Calculated properties

With r2SCAN + SOC, we obtain for RbPt2S3 (space group R-3m) (remark: The undoped crystal's own electrons and holes change the coefficient by 10 μV/K or more up to 10¹⁸ per cm³ at 900 K, and the second set's often at heavier doping and lower temperature too. Those values hang on the gap, and on giving electrons and holes the same relaxation time. r2SCAN usually makes a gap too narrow. HSE06 gives these bands a gap of 2.07 eV) an undoped conductivity σ along lattice vector a divided by scattering time τ at 900 K of 0.0072 ×10¹⁸ per Ω m s and a σcc/τ at zero doping and T = 900 K of 0.0021 ×10¹⁸ per Ω m s. Calculations on SrAg2SiSe4 (space group I222) with r2SCAN + SOC (remark: The undoped crystal's own electrons and holes change the coefficient by 10 μV/K or more up to 10¹⁸ per cm³ at 900 K, and the second set's often at heavier doping and lower temperature too. Those values hang on the gap, and on giving electrons and holes the same relaxation time. r2SCAN usually makes a gap too narrow. HSE06 gives these bands a gap of 0.97 eV) yield a σcc/τ at zero doping and T = 300 K of 1.4e-05 ×10¹⁸ per Ω m s, a σcc/τ at zero doping and T = 600 K of 0.0072 ×10¹⁸ per Ω m s and a σcc/τ at zero doping and T = 900 K of 0.073 ×10¹⁸ per Ω m s. Calculations on BaCaZnSb₂ (space group Cmc2₁, No. 36) with HSE06 + SOC yield an undoped conductivity σ along lattice vector a divided by scattering time τ at 300 K of 0.0017 ×10¹⁸ per Ω m s, an undoped conductivity σ along lattice vector a divided by scattering time τ at 600 K of 0.16 ×10¹⁸ per Ω m s, an undoped conductivity σ along lattice vector a divided by scattering time τ at 900 K of 0.95 ×10¹⁸ per Ω m s, an undoped electrical conductivity over relaxation time along the b axis at 300 K of 0.00045 ×10¹⁸ per Ω m s, an undoped electrical conductivity over relaxation time along the b axis at 600 K of 0.042 ×10¹⁸ per Ω m s and an undoped electrical conductivity over relaxation time along the b axis at 900 K of 0.25 ×10¹⁸ per Ω m s. With HSE06 + SOC, we obtain for Bi₂Se₂S (space group R3m, No. 160) an intrinsic σ/τ at 300 K of 0.00063 ×10¹⁸ per Ω m s, an intrinsic σ/τ at 600 K of 0.087 ×10¹⁸ per Ω m s and an intrinsic σ/τ at 900 K of 0.62 ×10¹⁸ per Ω m s.